carbon ditelluride (space group Pnma) by rev-vdW-DF2 => hole mass (harmonic mean over directions) 0.755 m_e
MgIn2HfO6 (space group R-3) by r2SCAN => hole mass (harmonic mean over directions) 1.649 m_e, Poisson's ratio (Hill average) 0.270, longitudinal speed of sound in a polycrystal 5.900 km/s, transverse speed of sound in a polycrystal 3.311 km/s, elastic Debye temperature 474.3 K
HfGe2Si3N8 (space group Pm) by PBEsol (remark: doubtful) => hole mass (harmonic mean over directions) 1.366 m_e
Ba2Mg2Sb3 (space group C2/m), -0.5% uniaxial strain along [001] by PBEsol (remark: doubtful: the gap is so narrow that the bands may be inverted) => hole mass (harmonic mean over directions) 0.372 m_e
CaPb2Te3 (space group Immm), -0.5% [010] uniaxial strain by BLYP => hole mass (harmonic mean over directions) 0.178 m_e
ScBr2I (space group C2/m), +2.4% (001) biaxial strain, out-of-plane dimension fixed by r²SCAN+D3(BJ) => hole mass (harmonic mean over directions) 0.810 m_e, energy relative to the unstrained cell 5.343 meV/atom, mean in-plane stress, positive in tension 1.098 GPa
ordered CdSe0.5Te0.5 (space group P-4m2), +1% [100] uniaxial strain by r2SCAN => hole mass (harmonic mean over directions) 0.218 m_e, energy relative to the unstrained cell 0.343 meV/atom, uniaxial stress, positive in tension 0.411 GPa
LaZrNO2 (space group I212121) by rev-vdW-DF2 => hole mass (harmonic mean over directions) 1.217 m_e
Gd2S3-type yttrium sesquioxide, (001)-plane biaxial strain: +1.6% by r2SCAN (remark: doubtful) => hole mass (harmonic mean over directions) 1.324 m_e
La3InTe6 (space group R3m) by rev-vdW-DF2 => hole mass (harmonic mean over directions) 0.875 m_e
cadmoselite (cadmium(II) selenide), +2.4% [1-100] uniaxial strain by mBJ => hole mass (harmonic mean over directions) 0.490 m_e [experiment: unstrained CdSe (P63mc): hole mass 0.6 m_e]
Ca3Sc3Sn2TaO14 (space group P321) by TM => hole mass (harmonic mean over directions) 1.687 m_e
Ba3SrNb2O9 (space group P-3m1), +2.4% uniaxial strain along [11-20] by MS-PBEl => hole mass (harmonic mean over directions) 1.855 m_e
ordered ScIn0.5Ga0.5O3 (space group R3), +0.75% [11-20] uniaxial strain by r2SCAN (remark: doubtful) => hole mass (harmonic mean over directions) 2.043 m_e
MgTaVO6 (space group Cm) by HSE06 (remark: doubtful) => hole mass (harmonic mean over directions) 2.040 m_e
C18H4Cl4As4S4 (space group P-1), +3% uniaxial strain along [001], other dimensions held by rVV10 (remark: doubtful) => hole mass (harmonic mean over directions) 2.784 m_e
NaFeO3 (space group R-3) by PBEsol => hole mass (harmonic mean over directions) 3.911 m_e, largest spin moment on one atom 2.113 μB
Ag2Zn2AlGaSe6 (space group P1) by PBEsol (remark: doubtful: the gap is so narrow that the bands may be inverted) => hole mass (harmonic mean over directions) 0.820 m_e
Na2SiMoN4 (space group I-4), +4.5% (001) biaxial strain, out-of-plane dimension fixed by vdW-DF-C09 (remark: doubtful) => hole mass (harmonic mean over directions) 1.875 m_e
BaNb2O6 (space group Pmma), +1.6% biaxial strain in the (010) plane by EV93 (remark: doubtful) => hole mass (harmonic mean over directions) 2.410 m_e
Pb3Sn2Se2Te3 (space group C2/m) by r2SCAN => hole mass (harmonic mean over directions) 0.091 m_e, shear modulus (Hill average) 28.30 GPa, Young's modulus (Hill average) 70.44 GPa, Poisson's ratio (Hill average) 0.245, longitudinal speed of sound in a polycrystal 3.375 km/s
C6H7IO3 (space group P1) by HLE17 (remark: doubtful) => hole mass (harmonic mean over directions) 9.135 m_e
SrVAsO6 (space group P312) by r2SCAN (remark: doubtful) => hole mass (harmonic mean over directions) 6.564 m_e
SrAl2ZrO6 (space group R32) by PBEsol (remark: doubtful) => hole mass (harmonic mean over directions) 1.912 m_e
monobromosilane (space group Cmc21) by r²SCAN-L => hole mass (harmonic mean over directions) 1.753 m_e
silicon(IV) selenide (space group Ibam), -0.75% [100] uniaxial strain by N12 => hole mass (harmonic mean over directions) 1.611 m_e
C28H10F8S4 (space group P21/c) by rVV10 (remark: doubtful) => hole mass (harmonic mean over directions) 1.690 m_e
argon (space group Fm-3m), at p = 4 GPa by r²SCAN+D3(BJ) (remark: doubtful) => hole mass (harmonic mean over directions) 1.577 m_e
PbLa2Nb2O9 (space group I4/mmm), same cell size and shape as BaLa2Nb2O9 by r2SCAN => hole mass (harmonic mean over directions) 1.095 m_e
chalcopyrite CuBSe2, at p = 6 GPa by PBEsol => hole mass (harmonic mean over directions) 0.332 m_e
C8H6Cl2N2 (space group Pca21) by LDA => hole mass (harmonic mean over directions) 1.715 m_e
AgCa2AlTe4 (space group I-42m) by vdW-DF-cx => hole mass (harmonic mean over directions) 2.143 m_e